Calculated properties

Within r²SCAN, Th2Co in C2/m is found to have a plasma frequency of 4.42 eV, a rms Fermi velocity of 4.45 ×10⁵ m/s, a resistivity times mean free path of 12.2 ×10⁻¹⁶ Ω m², a lowest plasma frequency of 3.20 eV, a highest plasma frequency of 5.15 eV and a resistivity times mean free path along best axis of 8.81 ×10⁻¹⁶ Ω m².
Within r²SCAN, Zr2MoRh in Fm-3m is found to have a plasma frequency of 5.34 eV, a rms Fermi velocity of 5.19 ×10⁵ m/s and a resistivity times mean free path of 10.2 ×10⁻¹⁶ Ω m².
Y2Pd6P in Fm-3m was studied in r²SCAN, where its plasma frequency equals 3.65 eV, its rms Fermi velocity equals 4.86 ×10⁵ m/s and its resistivity times mean free path equals 20.5 ×10⁻¹⁶ Ω m².
Within r²SCAN, Ca8Rh3Pd2 in Cmmm is found to have a plasma frequency of 2.71 eV, a rms Fermi velocity of 3.66 ×10⁵ m/s, a resistivity times mean free path of 25.8 ×10⁻¹⁶ Ω m², a lowest plasma frequency of 2.50 eV, a highest plasma frequency of 2.85 eV and a resistivity times mean free path along best axis of 23.8 ×10⁻¹⁶ Ω m².
YMgZr2Ir4 in R-3m was studied in r²SCAN, where its plasma frequency equals 4.50 eV, its rms Fermi velocity equals 6.04 ×10⁵ m/s, its resistivity times mean free path equals 15.6 ×10⁻¹⁶ Ω m², its lowest plasma frequency equals 4.47 eV, its highest plasma frequency equals 4.52 eV and its resistivity times mean free path along best axis equals 15.5 ×10⁻¹⁶ Ω m².
Zr2MnRu5B2 in P4/mbm was studied in r²SCAN, where its plasma frequency equals 2.75 eV, its rms Fermi velocity equals 2.73 ×10⁵ m/s, its resistivity times mean free path equals 20.5 ×10⁻¹⁶ Ω m², its lowest plasma frequency equals 2.68 eV, its highest plasma frequency equals 2.78 eV and its resistivity times mean free path along best axis equals 18.7 ×10⁻¹⁶ Ω m².
Within r²SCAN, DyPtGe in Pnma is found to have a plasma frequency of 4.01 eV, a rms Fermi velocity of 5.47 ×10⁵ m/s, a resistivity times mean free path of 17.7 ×10⁻¹⁶ Ω m², a lowest plasma frequency of 3.43 eV, a highest plasma frequency of 4.87 eV and a resistivity times mean free path along best axis of 11.9 ×10⁻¹⁶ Ω m².
Within r²SCAN, Sc4Rh2In5 in P2/m is found to have a plasma frequency of 3.68 eV, a rms Fermi velocity of 4.59 ×10⁵ m/s, a resistivity times mean free path of 18.4 ×10⁻¹⁶ Ω m², a lowest plasma frequency of 2.70 eV, a highest plasma frequency of 4.70 eV and a resistivity times mean free path along best axis of 12.7 ×10⁻¹⁶ Ω m².
Within r²SCAN, Sr2CaZn2 in P4/mbm is found to have a plasma frequency of 3.35 eV, a rms Fermi velocity of 3.80 ×10⁵ m/s, a resistivity times mean free path of 17.8 ×10⁻¹⁶ Ω m², a lowest plasma frequency of 3.33 eV, a highest plasma frequency of 3.41 eV and a resistivity times mean free path along best axis of 17.3 ×10⁻¹⁶ Ω m².
LaNiRuP2 in I-4m2 was studied in r²SCAN, where its plasma frequency equals 3.08 eV, its rms Fermi velocity equals 2.94 ×10⁵ m/s, its resistivity times mean free path equals 18.1 ×10⁻¹⁶ Ω m², its lowest plasma frequency equals 2.68 eV, its highest plasma frequency equals 3.26 eV and its resistivity times mean free path along best axis equals 17.2 ×10⁻¹⁶ Ω m².
Within r²SCAN, YV6Sn2Ge4 in P6/mmm is found to have a plasma frequency of 2.16 eV, a rms Fermi velocity of 3.41 ×10⁵ m/s, a resistivity times mean free path of 38.0 ×10⁻¹⁶ Ω m², a lowest plasma frequency of 2.12 eV, a highest plasma frequency of 2.23 eV and a resistivity times mean free path along best axis of 35.7 ×10⁻¹⁶ Ω m².
Within r²SCAN, Sr2Pt6AlB in R-3m is found to have a plasma frequency of 3.63 eV, a rms Fermi velocity of 5.43 ×10⁵ m/s, a resistivity times mean free path of 21.2 ×10⁻¹⁶ Ω m², a lowest plasma frequency of 2.69 eV, a highest plasma frequency of 4.02 eV and a resistivity times mean free path along best axis of 18.1 ×10⁻¹⁶ Ω m².
Within r²SCAN+rVV10, FrCuCrTe3 in P21/m is found to have a plasma frequency of 1.98 eV, a rms Fermi velocity of 4.26 ×10⁵ m/s, a resistivity times mean free path of 57.5 ×10⁻¹⁶ Ω m², a lowest plasma frequency of 0.24 eV, a highest plasma frequency of 2.93 eV and a resistivity times mean free path along best axis of 26.5 ×10⁻¹⁶ Ω m².
HfTa4Fe5 in P4/mmm was studied in r²SCAN, where its plasma frequency equals 4.50 eV, its rms Fermi velocity equals 4.40 ×10⁵ m/s, its resistivity times mean free path equals 11.2 ×10⁻¹⁶ Ω m², its lowest plasma frequency equals 4.33 eV, its highest plasma frequency equals 4.58 eV and its resistivity times mean free path along best axis equals 10.6 ×10⁻¹⁶ Ω m².
VFeNiSi in F-43m was studied in r²SCAN, where its plasma frequency equals 3.43 eV, its rms Fermi velocity equals 2.90 ×10⁵ m/s, its resistivity times mean free path equals 12.6 ×10⁻¹⁶ Ω m² and its spin polarisation of current equals 26 %.
SrAl2Si2 in Pnma was studied in r²SCAN, where its plasma frequency equals 0.84 eV, its rms Fermi velocity equals 3.11 ×10⁵ m/s, its resistivity times mean free path equals 237 ×10⁻¹⁶ Ω m², its lowest plasma frequency equals 0.47 eV, its highest plasma frequency equals 1.17 eV and its resistivity times mean free path along best axis equals 137 ×10⁻¹⁶ Ω m².